BAl<sub>4</sub>P<sub>4</sub>As in I-4, no. 82 was studied in PBEsol+D3(BJ), where its formation energy from the elements equals -0.4 eV per atom. Within LDA, BaNiBr<sub>6</sub> in R-3m, no. 166 is found to have a lowest optical-branch frequency at the BZ center (negative for an imaginary mode) of -27.45 cm^-1. Within HSE06, RbKCdO<sub>2</sub> in I4mm, no. 107 (+3% biaxial strain in the (001) plane) is found to have a volume of 25 Å^3/atom. Within PET-OMat-S (machine-learned potential), Rh2ZnAuBi8 in I4/mmm is found to have a bulk elastic modulus of 61 GPa. TaW2Co in Fm-3m was studied in PBEsol (remark: not the ground state), where its volume equals 15 Å^3/atom. indium(III) antimonide in Cmcm, no. 63 (+0.5% biaxial strain in the (010) plane) was studied in PET-MAD-S 1.6 (machine-learned potential), where its energy difference ΔE with respect to the unstrained lattice equals 0.354 meV/atom and its mean in-plane normal stress in the tension-positive convention equals 0.307 GPa. Within mBJ, Nb<sub>2</sub>SbO<sub>7</sub>F in Cmmm, no. 65 (+1.5% biaxial strain in the (001) plane) is found to have a theoretical E<sub>gap</sub> of 2.5 eV. Cs4BeAs2 in R-3m was studied in mBEEF, where its volume equals 45 Å^3/atom. TiRh<sub>2</sub>Al<sub>5</sub> in Cm, no. 8 was studied in HSE06, where its volume equals 15 Å^3/atom. Within r2SCAN, Nb<sub>5</sub>B<sub>6</sub> in Cmmm, no. 65 (+1% uniaxial strain along [010]) is found to have a lattice constant a of 3.149 Å, a unit-cell parameter b of 23.02 Å, a cell length c of 3.295 Å, a mass density of 7.359 g/cm³, a ⟨d<sub>NN</sub>⟩ of 2.102 Å and a distance from boron to the closest atom in its first coordination shell of 1.824 Å. Ag4CuNiSn2 in Pm (-0.5% uniaxial strain along [100]) was studied in PET-OMat-S (machine-learned potential), where its volume equals 18 Å^3/atom. Ti<sub>3</sub>NbC<sub>2</sub>N<sub>2</sub> in R-3m, no. 166 (at 12 GPa) was studied in r2SCAN, where its (V − V<sub>0</sub>)/V<sub>0</sub> equals -3.788 %. Within OFR2, HfMo<sub>2</sub>Se<sub>8</sub> in P-3m1, no. 164 is found to have a hole effective mass (harmonic mean over directions) of 0.517 m0. ordered Hf<sub>2</sub>Pt<sub>2</sub>In<sub>0.5</sub>Ga<sub>0.5</sub>Sb in I-4, no. 82 was studied in PBEsol, where its volume equals 20 Å^3/atom. Ge<sub>2</sub>Si<sub>2</sub>C in Imm2, no. 44 (at 12 GPa) was studied in r2SCAN, where its lattice constant a equals 3.493 Å, its unit-cell parameter b equals 3.521 Å, its cell length c equals 25.21 Å, its mass density equals 4.572 g/cm³, its ⟨d<sub>NN</sub>⟩ equals 2.103 Å and its distance from germanium to the closest atom in its first coordination shell equals 2.029 Å. Within SCAN, RbPbBr3 in Pnma (on the lattice of CsPbBr3) is found to have a m<sub>e</sub>* of 0.65 m0.